{"formula": "ZnAgAsO₄", "sg": "No. 82", "case": "p-type transport", "xc": "HSE06+SOC", "thermopower S with 1e+18 carriers/cm³ at 900 K [μV/K]": 826, "thermopower S with 1e+19 carriers/cm³ at 900 K [μV/K]": 628, "thermopower S with 1e+20 carriers/cm³ at 900 K [μV/K]": 429, "thermopower S with 1e+21 carriers/cm³ at 900 K [μV/K]": 230}
{"formula": "TiKPSe₅", "sg": "No. 12", "case": "n-type conduction", "xc": "HSE06+SOC", "thermopower S with 1e+18 carriers/cm³ at room temperature [μV/K]": -616, "thermopower S with 1e+19 carriers/cm³ at room temperature [μV/K]": -418, "thermopower S with 1e+20 carriers/cm³ at room temperature [μV/K]": -223, "thermopower S with 1e+21 carriers/cm³ at room temperature [μV/K]": -43}
{"formula": "ordered CaSe₀.₂₅S₀.₇₅", "sg": "No. 13", "case": "calculated at 300 K", "xc": "r²SCAN", "cubic anharmonic force as a percentage of the harmonic force at classical thermal displacements": 17, "percentage contribution of four-phonon processes to the scattering of heat-carrying phonons": 8}
{"formula": "SrSi6", "sg": "Cmcm", "xc": "r²SCAN", "√⟨u_a²⟩ of Sr at 298 K [angstrom]": 0.118, "rms displacement of Sr along the b axis at 298 K [angstrom]": 0.093, "root-mean-square displacement of strontium along the c axis at 298 K [angstrom]": 0.095, "√⟨u_a²⟩ of Si at 298 K [angstrom]": 0.083, "rms displacement of Si along the b axis at 298 K [angstrom]": 0.083, "root-mean-square displacement of silicon along the c axis at 298 K [angstrom]": 0.091}